gaseous Fe(NO)2, name: dinitrosyliron; binary-encounter-Bethe (BEB) theory on Hartree-Fock orbitals with an ωB97M-V threshold (remark: not checked against measurements; its ionization threshold is unsure; Hartree-Fock's electronic state may differ from DFT's; spin-contaminated); Maxwellian electron-impact ionization rate coefficient at T_e = 2 eV: 1.6e-16 m³/s; Maxwellian electron-impact ionization rate coefficient at T_e = 3 eV: 1.2e-15 m³/s; Maxwellian electron-impact ionization rate coefficient at T_e = 5 eV: 8.2e-15 m³/s; Maxwellian electron-impact ionization rate coefficient at T_e = 10 eV: 4.6e-14 m³/s
gaseous WO(NMe2)2, name: bis(dimethylamido)oxotungsten; binary-encounter-Bethe (BEB) theory on Hartree-Fock orbitals with an ωB97M-V threshold (remark: not checked against measurements; Hartree-Fock's electronic state may differ from DFT's); Maxwellian electron-impact ionization rate coefficient at T_e = 2 eV: 1.5e-15 m³/s; Maxwellian electron-impact ionization rate coefficient at T_e = 3 eV: 7.3e-15 m³/s; Maxwellian electron-impact ionization rate coefficient at T_e = 5 eV: 3.4e-14 m³/s; Maxwellian electron-impact ionization rate coefficient at T_e = 10 eV: 1.5e-13 m³/s
gaseous Sn(dmamp)2, name: bis(1-dimethylamino-2-methyl-2-propoxo)tin; binary-encounter-Bethe (BEB) theory on Hartree-Fock orbitals with an ωB97M-V threshold (remark: not checked against measurements); Maxwellian electron-impact ionization rate coefficient at T_e = 2 eV: 1.4e-15 m³/s; Maxwellian electron-impact ionization rate coefficient at T_e = 3 eV: 8.7e-15 m³/s; Maxwellian electron-impact ionization rate coefficient at T_e = 5 eV: 5.2e-14 m³/s; Maxwellian electron-impact ionization rate coefficient at T_e = 10 eV: 2.8e-13 m³/s
gaseous Cd(OH), name: hydroxocadmium; binary-encounter-Bethe (BEB) theory on Hartree-Fock orbitals with an ωB97M-V threshold (remark: not checked against measurements); Maxwellian electron-impact ionization rate coefficient at T_e = 2 eV: 3.1e-16 m³/s; Maxwellian electron-impact ionization rate coefficient at T_e = 3 eV: 1.9e-15 m³/s; Maxwellian electron-impact ionization rate coefficient at T_e = 5 eV: 9.7e-15 m³/s; Maxwellian electron-impact ionization rate coefficient at T_e = 10 eV: 4.4e-14 m³/s
gaseous SnMe3(O2CH), name: (formato)trimethyltin; binary-encounter-Bethe (BEB) theory on Hartree-Fock orbitals with an ωB97M-V threshold (remark: not checked against measurements); Maxwellian electron-impact ionization rate coefficient at T_e = 2 eV: 2.6e-16 m³/s; Maxwellian electron-impact ionization rate coefficient at T_e = 3 eV: 2.5e-15 m³/s; Maxwellian electron-impact ionization rate coefficient at T_e = 5 eV: 1.8e-14 m³/s; Maxwellian electron-impact ionization rate coefficient at T_e = 10 eV: 1e-13 m³/s
gaseous TaCl5(NHMe2), name: pentachloro(dimethylamine)tantalum; binary-encounter-Bethe (BEB) theory on Hartree-Fock orbitals with an ωB97M-V threshold (remark: not checked against measurements; its ionization threshold is unsure; Hartree-Fock's electronic state may differ from DFT's); Maxwellian electron-impact ionization rate coefficient at T_e = 2 eV: 3.3e-16 m³/s; Maxwellian electron-impact ionization rate coefficient at T_e = 3 eV: 3.6e-15 m³/s; Maxwellian electron-impact ionization rate coefficient at T_e = 5 eV: 2.8e-14 m³/s; Maxwellian electron-impact ionization rate coefficient at T_e = 10 eV: 1.7e-13 m³/s
gaseous OsMe2, name: dimethylosmium; binary-encounter-Bethe (BEB) theory on Hartree-Fock orbitals with an ωB97M-V threshold (remark: not checked against measurements; Hartree-Fock's electronic state may differ from DFT's); Maxwellian electron-impact ionization rate coefficient at T_e = 2 eV: 6.6e-16 m³/s; Maxwellian electron-impact ionization rate coefficient at T_e = 3 eV: 4.1e-15 m³/s; Maxwellian electron-impact ionization rate coefficient at T_e = 5 eV: 2.2e-14 m³/s; Maxwellian electron-impact ionization rate coefficient at T_e = 10 eV: 9.8e-14 m³/s
gaseous GeH2(SMe2), name: (dimethyl sulfide)dihydridogermanium; binary-encounter-Bethe (BEB) theory on Hartree-Fock orbitals with an ωB97M-V threshold (remark: not checked against measurements); Maxwellian electron-impact ionization rate coefficient at T_e = 2 eV: 1e-15 m³/s; Maxwellian electron-impact ionization rate coefficient at T_e = 3 eV: 5.7e-15 m³/s; Maxwellian electron-impact ionization rate coefficient at T_e = 5 eV: 2.8e-14 m³/s; Maxwellian electron-impact ionization rate coefficient at T_e = 10 eV: 1.2e-13 m³/s
gaseous MoClBr4, name: tetrabromochloromolybdenum; binary-encounter-Bethe (BEB) theory on Hartree-Fock orbitals with an ωB97M-V threshold (remark: not checked against measurements; its ionization threshold is unsure; Hartree-Fock's electronic state may differ from DFT's); Maxwellian electron-impact ionization rate coefficient at T_e = 2 eV: 5.4e-16 m³/s; Maxwellian electron-impact ionization rate coefficient at T_e = 3 eV: 4.7e-15 m³/s; Maxwellian electron-impact ionization rate coefficient at T_e = 5 eV: 3.2e-14 m³/s; Maxwellian electron-impact ionization rate coefficient at T_e = 10 eV: 1.6e-13 m³/s
gaseous AlCl(NCO), name: chloro(isocyanato)aluminium; binary-encounter-Bethe (BEB) theory on Hartree-Fock orbitals with an ωB97M-V threshold (remark: not checked against measurements); Maxwellian electron-impact ionization rate coefficient at T_e = 2 eV: 2.9e-16 m³/s; Maxwellian electron-impact ionization rate coefficient at T_e = 3 eV: 2.1e-15 m³/s; Maxwellian electron-impact ionization rate coefficient at T_e = 5 eV: 1.3e-14 m³/s; Maxwellian electron-impact ionization rate coefficient at T_e = 10 eV: 6.6e-14 m³/s
gaseous Rh(Me-amd), name: (N,N'-dimethylacetamidinato)rhodium; binary-encounter-Bethe (BEB) theory on Hartree-Fock orbitals with an ωB97M-V threshold (remark: not checked against measurements; Hartree-Fock's electronic state may differ from DFT's; a ground state's spin is unsure); Maxwellian electron-impact ionization rate coefficient at T_e = 2 eV: 1.2e-15 m³/s; Maxwellian electron-impact ionization rate coefficient at T_e = 3 eV: 6.9e-15 m³/s; Maxwellian electron-impact ionization rate coefficient at T_e = 5 eV: 3.5e-14 m³/s; Maxwellian electron-impact ionization rate coefficient at T_e = 10 eV: 1.6e-13 m³/s
gaseous Re(O)H, name: hydridooxorhenium; binary-encounter-Bethe (BEB) theory on Hartree-Fock orbitals with an ωB97M-V threshold (remark: not checked against measurements; Hartree-Fock's electronic state may differ from DFT's; a ground state's spin is unsure); Maxwellian electron-impact ionization rate coefficient at T_e = 2 eV: 2.5e-16 m³/s; Maxwellian electron-impact ionization rate coefficient at T_e = 3 eV: 1.8e-15 m³/s; Maxwellian electron-impact ionization rate coefficient at T_e = 5 eV: 1.1e-14 m³/s; Maxwellian electron-impact ionization rate coefficient at T_e = 10 eV: 5.1e-14 m³/s